Formula & Symmetry & System & Functional & Remark & Rate of change of the diffusion barrier with equibiaxial tensile strain in the (001) plane [meV/%] & (∂E$_m$/∂ε)_min over orientations, uniaxial stress along [100], tension positive [meV/%] & Upper limit over orientations of the slope of hopping barrier versus tensile strain, uniaxial loading along [100] [meV/%] \\
\hline
rhombohedral LaAlO3 & R-3c & Mn migration by the interstitial mechanism, path: the lowest for long-range travel, charge +2 & HSE06 & rough, as the host's stress is far from linear; a rival form or path lies close; the supercell may bias an open shell's anisotropy; not checked against measurements & -158 & -304 & 145 \\